compound; space group; system; method; result
Sr6S5Se; C2/m; Ba substituting for Sr (site 1 of 2), 1 in 24; r2SCAN; "lattice constant a 7.472 Å; lattice constant b 12.94 Å; lattice constant c 7.471 Å; mean distance from the doped site to its 6 nearest neighbours 3.129 Å; change in volume per atom 0.882 %"
trigonal Nb3VGa2C2; No. 156; -; r2SCAN; "lattice constant a 3.089 Å; lattice constant c 13.37 Å; density 7.412 g/cm³; mean distance to the nearest neighbour 2.292 Å; shortest distance between two atoms 2.047 Å"